DFT results

hydroxylated monoclinic HfO₂ (-111) facet with 2.3 terminal OH and 2.3 μ-OH groups per nm², Hf atom (in C5H5Hf; bonded to 5 C, and to 3 O of the surface) of the adsorbed product of the step O-H* + (O)2Hf(C5H5)(NMe2)* → (O)3Hf(C5H5)* + HNMe2 (earlier: HfCp(NMe2)3 binds at O-H and loses NMe2 as HNMe2, then the grafted group loses NMe2 as HNMe2 to another O-H), adsorption density 0.76 nm⁻² by r2SCAN ΔSCF on r2SCAN+rVV10 geometries (remark: its lab check passed, but had no case like this; the product may have lower forms; less sure for a transition metal in a compound) => binding energy offset of the hafnium 4f7/2 photoemission peak from the substrate's own peak -0.08 eV, initial-state part of BE(Hf 4f7/2) − BE(substrate Hf 4f7/2) -0.20 eV, ΔBE_final(Hf 4f7/2) vs. substrate peak 0.12 eV
α-cristobalite SiO₂(101) surface with 4.9 single silanol groups per nm², Hf atom (in C7H13HfN2; bonded to 2 N and 5 C, and to O of the surface) of the adsorbed product of the step O-Hf(C5H5)(NMe2)2* + NH3 → O-Hf(C5H5)(NH2)(NMe2)* + HNMe2 (earlier: HfCp(NMe2)3 binds at O-H and loses NMe2 as HNMe2), adsorption density 0.61 nm⁻² by PBEsol ΔSCF on r2SCAN+rVV10 geometries (remark: not checked against measurements; the product may have lower forms; less sure for a transition metal in a compound) => Hf 4f7/2 XPS chemical shift relative to hafnium bonded to 3 N and 5 C in gaseous cyclopentadienyl tris(dimethylamino)hafnium 1.25 eV